DFT results

gaseous ZrCpBr⁻, quartet, anion of: bromo(cyclopentadienyl)zirconium / ωB97X-D3(BJ) (remark: a ground state's spin is unsure) / ZPE: 2.265 eV
gaseous ScCl2⁺, singlet, cation of: scandium dichloride / ωB97X-D3(BJ) / ZPE: 0.071 eV
gaseous SiCpCl3⁺, doublet, cation of: trichloro(cyclopentadienyl)silane / ωB97X-D3(BJ) / ZPE: 2.446 eV
gaseous HfCl(OEt)⁻, doublet, anion of: chloro(ethoxo)hafnium / ωB97X-D3(BJ) / ZPE: 1.915 eV
gaseous CH2I2, name: diiodomethane / ωB97X-D3(BJ) / ZPE: 0.754 eV / lowest harmonic vibrational wavenumber: 121 1/cm / highest harmonic frequency: 3250 1/cm
gaseous GeI4⁺, doublet, rearranged, cation of: germanium tetraiodide / ωB97X-D3(BJ) / ZPE: 0.087 eV / lowest harmonic vibrational wavenumber: 49 1/cm / highest harmonic frequency: 337 1/cm
gaseous CrO2Br2, name: dibromodioxochromium / ωB97X-D3(BJ) / ZPE: 0.264 eV / lowest harmonic vibrational wavenumber: 96 1/cm / highest harmonic frequency: 1165 1/cm
gaseous RhI3, name: rhodium triiodide / ωB97X-D3(BJ) (remark: a ground state's spin is unsure) / ZPE: 0.061 eV
gaseous SiCl2(NCO), name: dichloro(isocyanato)silicon / ωB97X-D3(BJ) / ZPE: 0.478 eV / highest harmonic frequency: 2388 1/cm
gaseous YHEt2⁺, doublet, rearranged, cation of: diethylhydridoyttrium / ωB97X-D3(BJ) / ZPE: 3.538 eV
gaseous Mo(MeCp)2⁻, doublet, anion of: bis(methylcyclopentadienyl)molybdenum / ωB97X-D3(BJ) / ZPE: 5.996 eV
gaseous CClBr2I⁻, doublet, anion of: dibromochloroiodomethane / ωB97X-D3(BJ) / ZPE: 0.170 eV / lowest harmonic vibrational wavenumber: 54 1/cm / highest harmonic frequency: 762 1/cm
gaseous PtBr2(CO)⁻, doublet, anion of: dibromo(carbonyl)platinum / ωB97X-D3(BJ) / ZPE: 0.259 eV / lowest harmonic vibrational wavenumber: 54 1/cm / highest harmonic frequency: 2096 1/cm
gaseous SiH3(hfac)⁺, doublet, in loosely held pieces, cation of: (hexafluoroacetylacetonato)silane / ωB97X-D3(BJ) / ZPE: 2.412 eV
gaseous SiCl(NHMe), name: chloro(methylamido)silicon / ωB97X-D3(BJ) / ZPE: 1.551 eV / lowest harmonic vibrational wavenumber: 160 1/cm / highest harmonic frequency: 3611 1/cm
gaseous ClF⁺, doublet, cation of: chlorine monofluoride / ωB97X-D3(BJ) / ZPE: 0.062 eV / ω_harm: 996 1/cm
gaseous SiF2(SMe)⁻, singlet, anion of: difluoro(methanethiolato)silicon / ωB97X-D3(BJ) / ZPE: 1.199 eV / lowest harmonic vibrational wavenumber: 72 1/cm / highest harmonic frequency: 3146 1/cm
gaseous PO(OH)2, name: dihydroxooxophosphorus / ωB97X-D3(BJ) / ZPE: 0.892 eV / lowest harmonic vibrational wavenumber: 128 1/cm / highest harmonic frequency: 3854 1/cm
gaseous Co(SiH3)(CO)3, name: tricarbonyl(silyl)cobalt / ωB97X-D3(BJ) / ZPE: 1.380 eV
gaseous PtMe3⁺, singlet, cation of: trimethylplatinum / ωB97X-D3(BJ) / ZPE: 3.009 eV
gaseous Re(OH)2⁺, triplet, cation of: dihydroxorhenium / ωB97X-D3(BJ) (remark: a ground state's spin is unsure) / ZPE: 0.741 eV / lowest harmonic vibrational wavenumber: 90 1/cm / highest harmonic frequency: 3839 1/cm
gaseous GaF3(NCMe)⁺, doublet, cation of: (acetonitrile)trifluorogallium / ωB97X-D3(BJ) / ZPE: 1.452 eV
gaseous ReO3Cl⁻, doublet, anion of: chlorotrioxorhenium / ωB97X-D3(BJ) / ZPE: 0.270 eV / lowest harmonic vibrational wavenumber: 88 1/cm / highest harmonic frequency: 1016 1/cm
gaseous ZnH(SMe)⁻, doublet, anion of: hydrido(methanethiolato)zinc / ωB97X-D3(BJ) / ZPE: 1.175 eV / highest harmonic frequency: 3123 1/cm
gaseous Mo(C4H6)(CO)⁻, doublet, anion of: (butadiene)(carbonyl)molybdenum / ωB97X-D3(BJ) (remark: a ground state's spin is unsure) / ZPE: 2.573 eV
gaseous Ru(dmae)2⁺, doublet, cation of: bis(2-dimethylaminoethoxo)ruthenium / ωB97X-D3(BJ) (remark: a ground state's spin is unsure) / ZPE: 8.049 eV
gaseous W(CO)3(PH3)⁻, doublet, anion of: tricarbonyl(phosphine)tungsten / ωB97X-D3(BJ) / ZPE: 1.416 eV
gaseous Mo(O2CH)3⁺, triplet, cation of: tris(formato)molybdenum / ωB97X-D3(BJ) / ZPE: 1.995 eV
gaseous ZrCl3(OtBu)⁻, doublet, anion of: (tert-butoxo)trichlorozirconium / ωB97X-D3(BJ) / ZPE: 3.503 eV
gaseous Sb4⁺, doublet, cation of: tetraantimony / ωB97X-D3(BJ) / ZPE: 0.069 eV
gaseous MgCp(SH)⁺, doublet, cation of: (cyclopentadienyl)(sulfanyl)magnesium / ωB97X-D3(BJ) / ZPE: 2.460 eV
gaseous Ru(allyl)Br(CO)⁺, doublet, cation of: (allyl)bromo(carbonyl)ruthenium / ωB97X-D3(BJ) / ZPE: 2.226 eV